Computed values

Q: What does DFT (r2SCAN) give for NaCoP in P4/nmm, tetragonal?
A: The energy of formation is -0.5 eV/atom.

Task: estimate the derived from HSE06, and from the study of self-trapping (r²SCAN, with the carrier's self-interaction removed), with any spin-orbit correction result for PbHf2O6 in Pbcn.
Answer: computed band gap, with any spin-orbit shift, less the depth of the self-trapped electron's level 2.21 eV

Task: estimate the DFT (r2SCAN) result for SrRuO3(O2) in P-1, triclinic.
Answer: shear modulus 19 GPa and Young's modulus 51 GPa

Q: What does DFT (r2SCAN) give for a neutral Cu vacancy (V(Cu)) in Hf4TaIr2Cu3Al2Sn3 in C2, monoclinic (Cu-rich growth conditions)?
A: The defect formation energy is 1.9 eV.

Q: What does DFT (r2SCAN) give for Ba2Ru2Cu4P5 in P4/mmm, tetragonal?
A: The bulk modulus is 89 GPa.

Q: What does DFT (r2SCAN) give for Nb2O5 in P4/n, tetragonal?
A: The net moment is 0.0 μB/atom.

Task: estimate the r²SCAN+rVV10 result for MnSn5O12 in Pmmm, orthorhombic.
Answer: net moment 0.0 μB/atom

Task: estimate the DFT (r2SCAN) result for ordered W0.5Mo0.5NiP2 in P-6m2, hexagonal.
Answer: shear modulus 120 GPa and Young's modulus 300 GPa

Task: estimate the DFT (r2SCAN) result for V2Re(01-11) in P-3m1, trigonal.
Answer: work function 4.1 eV

Task: estimate the r²SCAN+rVV10 result for Cs3Mn2Se4 in Cmcm, orthorhombic.
Answer: computed band gap 0.6 eV

Q: What does HSEsol give for Ag8In8SbTe7S7I in P1, triclinic?
A: The net moment is 0.0 μB/atom.

Q: What does DFT (r2SCAN) give for Bi2SiO5 in Cmc2_1, orthorhombic?
A: The net moment is 0.0 μB/atom.

Q: What does hybrid DFT (HSE06) give for CaBePF in P4/nmm, tetragonal?
A: The net moment is 0.0 μB/atom.

Q: What does r²SCAN+U give for CuMg8Ni15O24(010) in Cm, monoclinic?
A: The surface energy is 1.1 J/m2.

Task: estimate the DFT (r2SCAN) result for the (041) surface of Hf2ZnN in Cmcm.
Answer: surface energy 2.1 J/m2

Task: estimate the DFT (r2SCAN) result for LiSrLa3ZnSb2O12 in R3, rhombohedral.
Answer: density 6.60 g/cm³, energy above competing phases 9 meV/atom and cohesive energy 5.49 eV/atom